Calculated properties

At the optB88-vdW on rev-vdW-DF2 geometries level, an ordered monolayer of the phosphonic acid C8H19O3P (R-PO(OH)2 → RPO3H* + ½ H2, R = octyl) on (0001) face of bare ruthenium (grafting density 3.17 molecules/nm², 1 per simulation cell) (remark: not checked against measurements) shows a monolayer formation energy per molecule from the uncoated substrate and the vapor (negative values favorable) of -2.88 eV. According to DD-PBE0, substitutional F at the O site in a-InGaZnO with In:Ga:Zn = 1:2:1 (on the O site with neighbors Ga (1.95 Å), Ga (1.98 Å), Zn (2.03 Å) and In (2.16 Å) in the pristine host) (remark: a learned potential made the glass; not checked against measurements; one site in one model; includes a lasting rearrangement of the glass) has an O vacancy filling energy relative to ½F₂ (q = 0 empty, q = +1 filled, EF at the CBM, negative if exothermic) of -3.98 eV and an O vacancy filling energy relative to ½F₂ (q = +2 empty, q = +1 filled, EF at the CBM, negative if exothermic) of -5.27 eV. According to scalar-relativistic ωB97M-V, a free pair of neutral magnesium and lanthanum atoms (classical trajectories on the repulsive branch of the lowest potential curve found, at the stated c.m. energy) (remark: not checked against measurements) has a diffusion cross-section Q⁽¹⁾ at E = 100 eV of 4.33 Å², a diffusion cross-section Q⁽¹⁾ at E = 300 eV of 2.36 Å², a diffusion cross-section Q⁽¹⁾ at E = 1000 eV of 1.18 Å² and a diffusion cross-section Q⁽¹⁾ at E = 3000 eV of 0.556 Å². At the scalar-relativistic PBE0 level, a free pair of neutral cadmium and tungsten atoms (lowest-energy state found, with respect to the isolated atoms) (remark: not checked against measurements; lacks spin-orbit coupling, which matters here) shows a V(r = 1.1 Å) of 168.0 eV, a V(r = 1.2 Å) of 109.5 eV, a V(r = 1.3 Å) of 72.59 eV, a V(r = 1.4 Å) of 48.81 eV, a V(r = 1.5 Å) of 33.19 eV and a V(r = 1.6 Å) of 22.54 eV. At the rev-vdW-DF2 + harmonic transition-state theory level, migration of atomic hydrogen out toward the stepped (321) face of molybdenum (the most weakly bound atom of an adsorbed layer of 10.8 H atoms/nm² (6 per cell), with the others left on the surface, from its most stable site up to 2.15 Å deep to that on the surface, no tunneling) (remark: not checked against measurements; a lower route may have been missed) shows a log₁₀[k(200 °C)/s⁻¹] of 10.5, a log₁₀[k(300 °C)/s⁻¹] of 11.0 and a log₁₀[k(400 °C)/s⁻¹] of 11.3. According to optB88-vdW//r2SCAN+rVV10, the reaction N-H* + MoO2(acac)2 → N-MoO2(acac)* + Hacac (MoO2(acac)2 = bis(acetylacetonato)dioxomolybdenum) on AlN(0001) with 0.75 ML NH₂ + 0.25 ML NH₃ on the surface Al atoms (1.00 nm² of surface per supercell) (remark: r2SCAN+rVV10 missed its lab check on barriers; a higher saddle may lie on the way; an unconfirmed saddle; the polar slab has an unscreened field) has a transition-state level, with the zero of energy at the separated reactants of 0.73 eV. At the B2GP-PLYP-D3(BJ)//ωB97X-D3(BJ) level, the gas-phase ion-pair formation e⁻ + ZrCp(NMe2)3 → ZrCp(NMe2)2⁺ + NMe2⁻ + e⁻ (remark: not checked against measurements) shows a thermochemical reaction threshold ΔE(0 K) of 8.35 eV. According to r2SCAN+rVV10, the reaction aniline → NHPh* + H* (by N-H scission, opening one of the surface's Si-N bonds) on amorphous Si₃N₄ with 4.3 × 10¹⁴ F/cm² and 4.3 × 10¹⁴ NH/cm² (1.16 nm² of surface per supercell) (remark: one patch of a glass that a learned potential made; the slab has a lower form) has a Bader net atomic charge of the reacting Si at the saddle point of 3.14 e and a Bader net atomic charge of the reacting H at the saddle point of 0.46 e.